Calculated properties

CaSn(H₂PO₂)₆ (R-3) by r2SCAN+rVV10 => effective mass of electrons 4.00 m_e
CrTiTaO6 (P-31c) by r2SCAN+U => effective mass of electrons 1.70 m_e
Ba3ZnRuIrO9 (P-3m1) by DFT-r2SCAN => effective mass of electrons 6.40 m_e
KScGeBr₆ (P-31c) by r2SCAN+rVV10 => effective mass of electrons 40.00 m_e
Rb₂Tl₃InCl₆ (C2/m) by r2SCAN+rVV10 => effective mass of electrons 0.49 m_e
Tl2Sr2NpO6 (C2/m) by DFT-r2SCAN => effective mass of electrons 3.50 m_e
Rb2LiVF6 (Fm-3m) by r2SCAN+U => effective mass of electrons 38.00 m_e
TbAgCr2O8 (I-4m2) by DFT-r2SCAN => effective mass of electrons 1.60 m_e